- rhombohedral F6 Pd1 Ru1 (R-3): HSE06 electronic permittivity 3.30, refractive index 1.82, birefringence 0.074, reflectance below the gap 0.084, electronic polarisability 10.9 Å³ per formula unit
- BaCoO2 (P3121): r2SCAN+U and HSE06 electronic permittivity 3.93, ionic permittivity 9.14, refractive index 1.98, birefringence 0.028, reflectance below the gap 0.108, electronic polarisability 7.94 Å³ per formula unit